Calculated properties

compound	system	method	remark	mean NN distance dNN of Cl [angstrom]	minimum nearest-neighbour distance of Cl [angstrom]	longest Cl nearest-neighbor bond length [angstrom]	off-centre displacement of chlorine [angstrom]	mean undoped-host bond length at the substitution site [angstrom]	average linear lattice strain if the cell were allowed to relax [%]
MgZnO₂:Cl (Pmc2₁, No. 26) with Cl substituting for 1.56% of the O (6.6×10²⁰ cm⁻³)	ordered alloy, periodic array of neutral dopants, site beside 2 Mg and 2 Zn, at the undoped r2SCAN lattice, site symmetry m	DFT-r2SCAN	not checked against measurements; another form is close in energy, and other methods may prefer it	2.419	2.385	2.515	0.13	1.977	0.387